DFT results

| Crystal | Space group | Case | Method | Ionization potential [eV] |
|---|---|---|---|---|
| Cs2KInCl6 | Fm-3m | (110) surface, 15.4 Å film | HSEsol+SOC | 7.51 |